1. Ge [P43212], Li substituting for Ge (site 1 of 2), 1 in 48: HSE06 theoretical energy gap between occupied and unoccupied states 0.000 eV
2. GaAlCl4 [P21/c], (001) surface, 14.1 Å film: HSE06 theoretical direct band gap 5.337 eV
3. trigonal PtCs2F6(11-20) slab [No. 164], t_film = 9.3 Å: LDA surface energy 0.49 J/m2
4. monoclinic ZnCu2SiS3Se [No. 8]: r²SCAN ΔHf -0.64 eV atom⁻¹
5. cubic Sr2BaO [No. 227], neutral Sr vacancy, 32-atom cell, chemical potentials of the pure elements: HSE06 (remark: doubtful: it includes the strain energy of another functional's geometry) formation enthalpy -0.30 eV
6. trigonal Nb3Ta2C2N3 [No. 156], P-for-C substitution (next to 6 Ta), site fraction 1/8: rev-vdW-DF2 density of electronic states g(E) within roughly 0.4 eV on either side of the Fermi level 0.438 states/eV per atom
7. orthorhombic PdRh5Y6 [No. 65]: HSE06 density of electronic states g(E) within roughly 0.4 eV on either side of the Fermi level 0.407 states/eV per atom
8. monoclinic CoIr3Zr4 [No. 6]: GGA-PBEsol cell volume per atom 17.4 Å³/atom
9. triclinic Ga4Au7Y3 [No. 2], neutral Y vacancy (site 1 of 2), supercell of 28 atoms: r²SCAN density of electronic states g(E) within roughly 0.4 eV on either side of the Fermi level 0.433 states/eV per atom
10. orthorhombic Al3Ga5Sb8 [No. 38], neutral Ga vacancy (site 2 of 3), 32-atom cell, chemical potentials of the pure elements: LDA (remark: doubtful) formation enthalpy 2.20 eV
11. tetragonal Al2CuNb [No. 123], neutral N in an interstitial position, supercell of 32 atoms: r²SCAN density of electronic states g(E) within roughly 0.4 eV on either side of the Fermi level 0.283 states/eV per atom
12. tetragonal AlGa4Zn3Ca2 [No. 115], Cd-for-Al substitution, site fraction 1/4: vdW-DF3-opt2 density of electronic states g(E) within roughly 0.4 eV on either side of the Fermi level 0.320 states/eV per atom
13. monoclinic BiIn4(0 0 1) slab [No. 12], t_film = 5.5 Å: LDA (remark: doubtful: it includes the strain energy of another functional's geometry) surface energy 0.48 J/m2
14. monoclinic TaSn2TiS8 [No. 10], atomically thin sheet, thickness 1 layer: r2SCAN+D3(BJ)-ATM cleavage energy 0.26 J/m2
15. Cs3PoSe [P-6], Sb substituting for Po (site 2 of 2), 1 in 6: optB86b-vdW (remark: doubtful: it includes the strain energy of another functional's geometry) substitution energy 2.14 eV
16. monoclinic GeSi4C2 [No. 8], neutral Si vacancy (site 1 of 8), supercell of 42 atoms: LDA density of electronic states g(E) within roughly 0.4 eV on either side of the Fermi level 0.167 states/eV per atom
17. Ba2InPbP, (010) film, about 10 Å thick (on the ordered crystal's own axes): optPBE-vdW VBM depth below vacuum 3.43 eV
18. trigonal ZnIr3Sc2(11-20) slab [No. 164], t_film = 13.3 Å: GGA-PBEsol density of electronic states g(E) within roughly 0.2 eV on either side of the Fermi level 0.538 states/eV per atom
19. monoclinic InLa8Mg2(0 0 1) slab [No. 12], t_film = 7.6 Å: GGA-PBEsol vacuum work function 3.02 eV
20. tetragonal InIr2Sr2Si [No. 99]: LDA density of electronic states g(E) within roughly 0.4 eV on either side of the Fermi level 0.466 states/eV per atom
21. CaCu2O3 [Pmmn], Au substituting for Cu, 1 in 16: BEEF-vdW (remark: doubtful: the cells may differ in a second way, such as a distortion that only some of them made, so their differences needn't come from the stated change) density of electronic states g(E) within roughly 0.4 eV on either side of the Fermi level 0.268 states/eV per atom
22. tetragonal In5Ir(1 0 0) slab [No. 140], t_film = 3.5 Å: GGA-PBEsol theoretical energy band gap 0.00 eV
23. cubic SnNiNb [No. 216]: r²SCAN unit-cell parameter a 5.973 Å
24. trigonal AlYMg [No. 157], Ge-for-Al substitution (next to 3 Mg and 6 Y), site fraction 1/9: r²SCAN substitution energy -1.07 eV
25. orthorhombic Cd3MgSeTe3 [No. 38], Sb-for-Se substitution, site fraction 1/4: r²SCAN unit-cell parameter a 4.527 Å, cell length b 9.146 Å, cell length c 12.97 Å, mean dopant–neighbour distance over the 4 closest atoms 2.789 Å, change in cell volume per atom 1.116 %
26. tetragonal Hf2Si [No. 140], Co-for-Hf substitution, site fraction 1/16: GGA-PBEsol density of electronic states g(E) within roughly 0.4 eV on either side of the Fermi level 0.596 states/eV per atom, near-EF spin polarization 0.12 %, total spin moment per cell 0.486 Bohr magnetons, largest atomic spin magnetic moment 0.431 Bohr magnetons
27. rhombohedral GaScN2(10-10) slab [No. 166], t_film = 3.6 Å: HSE06 theoretical energy band gap 1.72 eV
28. orthorhombic Cd2KF5 [No. 71]: HSE06 theoretical largest Eg near the Fermi energy 5.446 eV, theoretical energy gap between occupied and unoccupied states 5.446 eV
29. tetragonal Cu4Ca2Si3P [No. 99], neutral Si vacancy (site 1 of 3), 30-atom cell, chemical potentials of the pure elements: r2SCAN+D3(BJ) formation enthalpy 2.22 eV
30. α-UO3(10-10) slab [No. 164], t_film = 19.5 Å: r2SCAN+D3(BJ) VBM depth below vacuum 7.62 eV
31. InSn [I41/amd]: HSE06 average band velocity magnitude at EF 13.60 10⁵ m/s
32. monoclinic NiGeP3(0 1 0) slab [No. 9], t_film = 5.3 Å: HSE06 (remark: doubtful: it includes the strain energy of another functional's geometry) surface energy 0.90 J/m2